DFT results

| Crystal | Symmetry | Functional | Result |
|---|---|---|---|
| orthorhombic O3SrZn2 | Immm | DFT-HSE06 | complexity factor of the electrons in HSE06 1; electron mass in HSE06, in the lightest direction 0.30 mₑ; electron mass in HSE06, in the heaviest direction 0.34 mₑ; least vertical distance from the electrons' band to the next, near its edge, in HSE06 2.97 eV; assured complexity factor of the electrons in HSE06 1; assured density-of-states mass of the electrons in HSE06 0.31 mₑ |
| BeGeAs2 | I-42d | DFT-HSE06 | complexity factor of the electrons in HSE06 1.8; electron mass in HSE06, in the lightest direction 0.31 mₑ; electron mass in HSE06, in the heaviest direction 0.59 mₑ; least vertical distance from the electrons' band to the next, near its edge, in HSE06 0.00 eV; assured complexity factor of the electrons in HSE06 1.8; assured density-of-states mass of the electrons in HSE06 0.55 mₑ |
| tetragonal Ag2AlInSe4 | I-4 | DFT-HSE06 | complexity factor of the electrons in HSE06 0.9; electron mass in HSE06, in the lightest direction 0.15 mₑ; electron mass in HSE06, in the heaviest direction 0.15 mₑ; least vertical distance from the electrons' band to the next, near its edge, in HSE06 1.86 eV; assured complexity factor of the electrons in HSE06 0.9; assured density-of-states mass of the electrons in HSE06 0.14 mₑ |
| tetragonal AgGaSe4Zn2 | I-42m | DFT-HSE06 | complexity factor of the electrons in HSE06 0.9; electron mass in HSE06, in the lightest direction 0.13 mₑ; electron mass in HSE06, in the heaviest direction 0.13 mₑ; least vertical distance from the electrons' band to the next, near its edge, in HSE06 1.72 eV; assured complexity factor of the electrons in HSE06 0.9; assured density-of-states mass of the electrons in HSE06 0.13 mₑ |
| CdIn2GeP4 | I-42m | DFT-HSE06 | complexity factor of the electrons in HSE06 0.9; electron mass in HSE06, in the lightest direction 0.11 mₑ; electron mass in HSE06, in the heaviest direction 0.11 mₑ; least vertical distance from the electrons' band to the next, near its edge, in HSE06 0.56 eV; assured complexity factor of the electrons in HSE06 0.9; assured density-of-states mass of the electrons in HSE06 0.10 mₑ |
| trigonal GaGeHSr | P3m1 | DFT-HSE06 | complexity factor of the electrons in HSE06 8.4; electron mass in HSE06, in the lightest direction 0.20 mₑ; electron mass in HSE06, in the heaviest direction 0.84 mₑ; least vertical distance from the electrons' band to the next, near its edge, in HSE06 1.03 eV; assured complexity factor of the electrons in HSE06 8.4; assured density-of-states mass of the electrons in HSE06 1.10 mₑ |
| monoclinic KLiO4Zn3 | Cm | DFT-HSE06 | complexity factor of the electrons in HSE06 1; electron mass in HSE06, in the lightest direction 0.33 mₑ; electron mass in HSE06, in the heaviest direction 0.40 mₑ; assured complexity factor of the electrons in HSE06 0.98; assured density-of-states mass of the electrons in HSE06 0.35 mₑ; least vertical distance from the electrons' band to the next, near its edge, in HSE06, up to 5 eV 4.22 eV |
| tetragonal CdS4SnTl2 | I-42m | DFT-HSE06 | complexity factor of the electrons in HSE06 1.1; electron mass in HSE06, in the lightest direction 0.29 mₑ; electron mass in HSE06, in the heaviest direction 0.61 mₑ; least vertical distance from the electrons' band to the next, near its edge, in HSE06 1.71 eV; assured complexity factor of the electrons in HSE06 1.1; assured density-of-states mass of the electrons in HSE06 0.46 mₑ |